At the TASK level, interstitial O near the interface of amorphous HfO2 on amorphous In2O3 (3.1 Å into the amorphous HfO2 from interface 1, bonded to 3 Hf at charge 0, bonded to 3 Hf at charge -2) (remark: one site in one model; shallow levels aren't counted; includes a wider rearrangement of the stack; the defect moves or rebonds away from this site; its depth differs with its charge) shows a stable defect charge at EF − EV = 0, with EV that of a-In2O3 of 0.00 e and a charge state of lowest formation energy at the conduction band minimum of amorphous In2O3 of -2 e.